{"compound": "NiRhF6", "space_group": "#149", "method": "r²SCAN+U", "C11 [GPa]": 119, "C12 [GPa]": 52.2, "C13 [GPa]": 66.6, "C33 [GPa]": 141, "C44 [GPa]": 57.4, "C15 [GPa]": 5.1}
{"compound": "WMoMn4", "space_group": "F-43m", "method": "DFT-r2SCAN", "C11 [GPa]": 260, "C12 [GPa]": 66.8, "C44 [GPa]": 95.3}